Calculations on triclinic Ag₆Al₅ (P1, no. 1) with r2SCAN yield a DOS at EF of 0.30 per eV per atom.
Calculations on tetragonal Al₂CuMnRh₂Ti₂ (P4̄m2, no. 115) with r2SCAN yield a DOS at EF of 0.31 per eV per atom.
With r2SCAN, we obtain for YbAg (Pm-3m) a DOS at EF of 1.02 per eV per atom.
With r2SCAN, we obtain for triclinic Au₃Cu₄Ga₄ (P1, no. 1) a DOS at EF of 0.27 per eV per atom.
With r2SCAN, we obtain for tetragonal NbPd₁₅Sn₄ (P4/mmm, no. 123) a DOS at EF of 0.16 per eV per atom.
Calculations on tetragonal AgGe₂LaMn (I4̄m2, no. 119) with r2SCAN yield a DOS at EF of 0.38 per eV per atom.
Calculations on tetragonal CrPt₂Zn (I4/mmm, no. 139) with r2SCAN yield a DOS at EF of 0.54 per eV per atom.
With r2SCAN, we obtain for tetragonal AgMgZn₂ (P4mm, no. 99) a DOS at EF of 0.22 per eV per atom.